W-Ir-Cu-Al compound WIrCuAl3 in P2/m, #10; HSE06 hybrid DFT; theoretical band gap 0.0 eV
AlInCdSe3Te in P1, #1, ε = +3.6% along [100], all other strain components zero; r2SCAN meta-GGA; energy relative to the unstrained cell 5.330 meV/atom; uniaxial stress, positive in tension 1.591 GPa
ordered Ge0.5Sn0.5S0.75Se0.25 in Cm, #8; GGA-PBEsol (remark: without LO-TO splitting); highest zone-center phonon 224 cm-1
ordered KAl0.5In0.5O2 in P2/m, #10; r2SCAN meta-GGA; electron effective mass 0.36 m_e
Ag3NO3S in R3c, #161; GGA-PBEsol; elastic Debye temperature 157.8 K
ScPdP (scandium palladium phosphide) in F-43m, #216; DFT-LDA; formation energy -1.1 eV/atom
Y3PtGa3Si2 in P-62m; r²SCAN+SOC; volume 19 Å³/atom
PbSiO4 in I-4, #82; PBE0; theoretical band gap 4.4 eV
LiNiP (lithium nickel phosphide) in P4/nmm, #129, cell parameters taken from RhNiP; vdW-DF3-opt1; density of states within about 0.2 eV of the Fermi level 0.670 states/eV per atom
FeSi-type SnRh; BEEF-vdW; formation energy -0.4 eV/atom
ordered SrRu2SiAs0.5P0.5 in Amm2, #38, -3% uniaxial strain parallel to [010]; HSE06 hybrid DFT; lowest optical phonon at the zone centre (negative if imaginary) 114.9 cm⁻¹
Ti4Si3Ge in Cmmm; GGA-PBEsol; volume 15 Å³/atom
AuK4I2Cl in P2/m, #10; r²SCAN+D3(BJ)-ATM+SOC; theoretical smallest direct gap 3.480 eV
NiO2F2 in P-1, #2, +1.2% uniaxial strain parallel to [010]; vdW-DF; theoretical smallest direct gap 0.713 eV
Sr-Mg-Cu-Ga compound SrMgCuGa in R3m, #160; GGA-PBEsol (remark: without LO-TO splitting); highest zone-center phonon 242 cm-1
Ag-Cu-Sn compound AgCuSn in Pmc2_1, #26; HSE06 hybrid DFT (remark: doubtful: it includes the strain energy of another functional's geometry); formation energy 0.1 eV/atom